Calculated properties

At the PBE+D3 level, neutral antisite aluminum on the antimony sublattice in trigonal AlSb (space group P3m1) (biaxially strained by +1% in the (0001) plane, supercell of 36 atoms, aluminum-rich) (remark: doubtful: it includes the strain energy of another functional's geometry) shows a formation energy of 2.09 eV.